First-principles data

| Compound | Symmetry | Case | Theory | Result | experimental value |
|---|---|---|---|---|---|
| rhombohedral BaIr | #166 | under 2 GPa | r2SCAN+D3(BJ) | density of states within about 0.2 eV of the Fermi level 0.673 states/eV per atom; mean Fermi velocity 3.133 10⁵ m/s; largest spin moment on one atom 0.540 μB | - |
| orthorhombic B2PtRh | #22 | - | HSE06 | volume 13.3 Å³ per atom | - |
| tetragonal ordered Sn0.1Ge0.3Si0.6 | #119 | - | GFN1-xTB (tight binding) | volume 23.5 Å³ per atom | - |
| MgSc2Ru | P4/mmm | on the lattice of MgSc2Zr | vdW-DF3-opt2 | density of states within about 0.2 eV of the Fermi level 0.561 states/eV per atom; mean Fermi velocity 4.367 10⁵ m/s | - |
| wurtzite aluminum nitride | - | (10-10) in-plane biaxial strain of -1.2% | HSE06 | computed band gap 5.73 eV | unstrained AlN (adamantine, P63mc): band gap = 6.2 eV (300 K) |
| triclinic AlGaSe3TeZn | #1 | - | PBEsol | formation energy -0.61 eV per atom | - |
| tetragonal LiTe2Y | #141 | - | HSE06 | lowest optical phonon at the zone centre (negative if imaginary) 49.83 cm⁻¹ | - |
| orthorhombic Cu3Li | #25 | in the PdCu3 lattice | revTPSS | computed band gap 0.00 eV | - |